compound; space group; case; experiment; theory; result
BiInSe3; #160; nanosheet, 2-layer-thick film; -; PBE+D3(BJ); "mean distance to the nearest neighbour 2.796 Å; height between the outermost atoms 16.06 Å; mean spacing of the layers 9.373 Å"
TiSi3C4; #156; (11-20) surface plane, d_slab = 4.7 Å; -; DFT-r2SCAN; work function 4.7 eV
Si; -; (001) surface plane, H-terminated 4.1 Å slab; bulk Si (diamond, Fd-3m): smallest direct gap 3.4 eV (approximate); HSE06@PBE; calculated smallest direct gap 3.401 eV
MnP-type PdSi; -; (010) surface plane, d_slab = 5.2 Å; -; DFT-PBEsol; work function 4.6 eV
CdZnSeTe; #156; (11-20) surface plane, d_slab = 4.3 Å; -; PET-OMat-S (machine-learned potential); surface energy 0.1 J/m2
Cd2SnO4; Pbam; neutral Cd vacancy, 28-atom cell; -; vdW-DF-cx; "net spin moment of the cell 1.995 μB; largest spin moment on one atom 0.286 μB"
NbC; #194; (0001) surface plane, d_slab = 11.1 Å; -; DFT-PBE; density of states within about 0.2 eV of the Fermi level 0.634 states/eV per atom
HfZr2N3; #164; (10-10) surface plane, d_slab = 8.3 Å; -; DFT-PBEsol; work function 3.8 eV
In3NPAs; #44; V(N)× center, relative to the pure elements, supercell of 30 atoms; -; MACE-MPA-0 (machine-learned potential); defect formation energy 0.2 eV
Cu3Au-type PtCu3; -; (111) surface plane, d_slab = 8.6 Å; -; DFT-PBEsol; work function 5.1 eV
Sc4In3N7; #12; Cd(In) center (site 1 of 2), 1 in every 6 substituted; -; DFT-r2SCAN; "lattice constant a 10.28 Å; lattice constant b 4.567 Å; lattice constant c 7.217 Å; mean distance from the doped site to its 6 nearest neighbours 2.385 Å; change in volume per atom 0.441 %"
Al2SbP; #160; (11-20) surface plane, d_slab = 8.2 Å; -; DFT-r2SCAN; ionization energy 5.4 eV
SnS2; #141; As(S) center, 1 in every 16 substituted; -; DFT-PBEsol; "lattice constant a 7.295 Å; lattice constant c 10.47 Å; mean distance from the doped site to its 3 nearest neighbours 2.716 Å; change in volume per atom 0.396 %"
In2PSb; #156; -; -; PET-OMat-S (machine-learned potential); bulk modulus 44 GPa
rock-salt PbSe; Fm-3m; (001) surface, 12.3 Å film; PbSe (Fm-3m): electron affinity 4.2 eV; DFT-PBEsol; electron affinity 3.6 eV
CdMg3Se2Te2; #35; -; -; DFT-PBE; "transverse speed of sound in a polycrystal 1.881 km/s; elastic Debye temperature 200.0 K"